Calculated properties

- Ge(100)-(2×1), with one H on each dimer atom, etch step (*Ge)2(*GeH)Ge• + F2(g) → (*Ge)2(*GeH)GeF + F(g) (the dangling bond taking F from F2), 1.28 nm² cell: HSE06-D3(BJ)//r2SCAN+rVV10 (remark: this method missed its lab check on barriers; no saddle was found; other bonds change too; semilocal DFT tends to lower or remove radicals' barriers) overall barrier (largest rise from any state to a later one, desorption included) 3.15 eV
- a-In-Ga-O (cation ratio In:Ga = 1:5), Ga atom (bonded to 5 O; to 4 O without the defect; 3.36 Å from the defect) at an O vacancy holding one H (charge -1; as H on metal; the missing O was bonded to 3 Ga; nearest metals Ga at 1.4 Å, Ga at 1.9 Å, Ga at 2.0 Å, Ga at 3.2 Å and Ga at 3.5 Å): r2SCAN meta-GGA (remark: such values missed their lab check; a learned potential made the glass; metals trap two of the electrons, and in HSE06 such forms are almost never as stable as charge +1) quadrupole coupling C_Q of ⁷¹Ga -12.5 MHz, field-gradient asymmetry η 0.76